Simulation summary

ZnHfN2 (I41/amd) | RPA@r²SCAN | energy relative to the P3m1 phase: 34.68 meV/atom
AgGaS2 (silver gallium sulfide) (R3m) | r²SCAN+D3(BJ) | energy relative to the P3m1 phase: 33.19 meV/atom